amorphous SiO2 with 4.1 OH per nm², etch step (*O)2SiF2 + COF2(g) → (*O)SiF3 + *OCOF (COF2 breaking the Si-O back bond; once the site has reacted with 1 HF), at the Si that starts bonded to F at 1.57, F at 1.58, O at 1.59 and O at 1.61 Å, whose 1.61 Å bond breaks, 1.45 nm² cell
functional: r²SCAN+rVV10
remark: one patch of a glass that a learned potential made; one site of one small amorphous model; the surface is metastable, as it has a lower form
product Si-F bond length (new bond): 1.57 Å
product O-C bond length (new bond): 1.32 Å

electron-induced dipolar dissociation of gaseous CHClI₂ into I⁻ and CHClI⁺
functional: B2GP-PLYP-D3(BJ)//ωB97X-D3(BJ)
remark: not checked against measurements
thermochemical threshold at 0 K: 6.91 eV

gas-phase dissociative ionization e⁻ + NMe2 → NMe + CH3⁺ + 2 e⁻, parent molecule: dimethylaminyl radical
functional: PBE0-D3(BJ)//ωB97X-D3(BJ)
remark: not checked against measurements
thermochemical threshold at 0 K: 13.04 eV

one Br atom replacing one Si atom 4.1 Å under the Si-terminated (101̄2) face of NbSi₂
functional: rev-vdW-DF2
Br z-coordinate relative to the top atoms of the clean slab (positive towards vacuum): -4.13 Å
Br displacement from the ideal lattice site: 0.03 Å
Br–Nb nearest-neighbour distance: 2.58 Å
Br–Si nearest-neighbour distance: 2.79 Å
Bader effective charge of Br: -0.65 e
maximum displacement of the host atoms: 0.27 Å

single Au adatom on a free-standing h-BN monolayer containing a divacancy
functional: r²SCAN+rVV10
remark: not checked against measurements; leaving the opening costs more
penetration barrier through the sheet from the landing site: 0.12 eV

N on O's site with added F near the interface of amorphous SiO2 on amorphous InGaZnO4 (model 2), 3.5 Å into the amorphous InGaZnO4 from interface 1
functional: r2SCAN
remark: one site in one model; one charge is only metastable; the glass itself may hold the carrier; includes a wider rearrangement of the stack; an unsure charge correction; the same calculation in HSE06 missed its lab check
ε(+3/+2) − E_VBM, a-InGaZnO₄: 1.62 eV

amorphous TiO2 with 4.1 OH per nm², reaction MoF6 → MoF5* + F*, 1.46 nm² cell, gas at 10 Pa
functional: transition-state theory on optB88-vdW//r²SCAN+rVV10
remark: r2SCAN+rVV10 missed its lab check on sticking probabilities; a lower path may exist; one patch of a glass that a learned potential made; the product can fall back, so it assumes a further step that takes 1 s
log10(net TOF / s⁻¹) at 150 °C, without competing reactions: 0.7
log10(net TOF / s⁻¹) at 250 °C, without competing reactions: -1.8
log10(net TOF / s⁻¹) at 350 °C, without competing reactions: -3.5
log10(net TOF / s⁻¹) at 450 °C, without competing reactions: -4.7

C2H5SH* on an otherwise adsorbate-free Mo(110) facet, undissociated, 0.89 molecules/nm²
functional: r²SCAN+rVV10
remark: this method missed its lab check; at best metastable, as a reacted form is lower in r2SCAN+rVV10
adsorption energy, defined as E(adsorbate/surface) − E(surface) − E(free adsorbate): -1.92 eV

Ir (space group Fm3̄m, #225)
functional: r2SCAN
remark: not checked against measurements
ballistic conductance per cross-sectional area of the bulk crystal for [110] transport at 300 K: 2.01 ×10¹⁵ S/m²

hexagonal ZnO (P63mc) with Br substituting for 6.25% of the O atoms (2.6×10²¹ cm⁻³), regularly spaced neutral dopants, constrained to the pristine r2SCAN cell
functional: r2SCAN
remark: not checked against measurements
mean lattice strain Δa/a on cell relaxation: 1.711 %
c-axis lattice strain upon cell relaxation: 2.137 %
basal-plane strain upon cell relaxation: 1.499 %
doping-induced linear strain coefficient β (ε = βN): 6.47 Å3
calculated bandgap shift caused solely by the dopants' lattice strain: -0.084 eV

Al_Hf–V_O complex at the 180° (010) domain wall in orthorhombic Pca2_1 Hf₀.₅Zr₀.₅O₂, Pbca-like wall with tetragonal mode reversed and polar layers in registry, layered cation order along c, q = +1, defect pair at (0, 0, 0) and (0.25, -0.25, 0.25) in the nonpolar parent cell, 3-fold coordinated O site, one pair per 53 Å² of wall, wall motion with O passing through the cation plane
functional: r²SCAN on r²SCAN+rVV10 geometries
remark: not checked against measurements
barrier to domain-wall motion in the defect-free reference, same wall area: 0.774 eV

V_O defect in the interface region of a-Al₂O₃ on a-SiO₂, at a depth of 2.1 Å in amorphous Al₂O₃ from interface 2, 3-fold coordinated by Al
functional: HSE06
remark: one site in one model; a metastable level; includes a wider rearrangement of the stack; this method missed its lab check; includes rebonding
vertical charge transition level above the VBM of amorphous Al₂O₃ (charge +1 → 0): 5.46 eV
reorganization energy in the final charge state, q = +1 → 0: 2.97 eV
vertical charge transition level above the VBM of amorphous Al₂O₃ (charge 0 → +1): -0.03 eV
reorganization energy in the final charge state, q = 0 → +1: 2.52 eV
total mass-weighted displacement, +1/0: 22.8 amu^½ Å

glassy InGaZnO₄, O atom (neighbours Ga at 1.84 Å (which has 4 O), Ga at 1.84 Å (4 O), Zn at 2.03 Å (4 O); 3.77 Å from the defect) at an O vacancy (charge 0; the missing O was bonded to 1 In and 2 Ga; nearest metals Ga at 1.9 Å, In at 2.2 Å, Ga at 3.0 Å, In at 3.0 Å and Zn at 3.5 Å), 1 eV broadening, energies calibrated against the measured ZnO peak
functional: r²SCAN with a full core hole
remark: such values missed their lab check; a learned potential made the glass; includes a lasting rearrangement of the glass
photon energy at which the O K-edge absorption cross section first reaches 0.25 Mb: 532.75 eV
intensity-weighted mean energy of the O K-edge absorption (528–548 eV): 538.70 eV
oxygen K-edge absorption peak energy (1st of 4 peaks): 535.4 eV
O K-edge absorption peak energy (2nd of 4 peaks): 537.2 eV
O K-edge photoabsorption peak location (no. 3 of 4): 540.8 eV
energy of the 4th of 4 peaks in the oxygen K-edge X-ray absorption spectrum: 544.7 eV

gas-phase reaction AlH2(EtCp) → AlH + cyclo[C(CH2CH3)CHCH2CHCH]
functional: transition-state theory on r²SCAN-D4//PBE0-D3(BJ) with Lindemann falloff
remark: the same calculation in ωB97M-V missed its lab check on main-group rates; the saddle lies below the separated products; a bond opens before this saddle, over an unknown barrier
log10 of the upper-bound rate coefficient in s⁻¹ (300 °C, 100 Pa N₂ buffer gas): -4.7

Ag_6 cluster on the clean ZrN(100) surface, lowest-energy structure lying parallel to the surface
functional: r²SCAN+rVV10
min. d(Ag–Ag), intracluster: 2.72 Å
distance to the nearest surface N atom: 2.89 Å
net Bader charge of the cluster: -1.64 e
sum of the Hirshfeld spin moments of the cluster atoms: 0.0 μ_B
cluster–substrate binding energy excluding the relaxation of the detached cluster (positive = bound): 6.82 eV

gas-phase reaction GeCl₄ + HCOOH → GeCl₃OCHO + HCl
functional: ωB97X-D3(BJ)
bond length r(Ge–Cl) (reactant 1, reacting bond): 2.11 Å
Ge–Cl Mayer bond order in the first reactant (reacting bond): 1.12
Hirshfeld atomic charge on germanium in reactant 1: 0.42 e
separation between the H and O atoms of the second reactant's reacting bond: 0.97 Å
Mayer bond index for the H-O bond that reacts in the second reactant: 0.95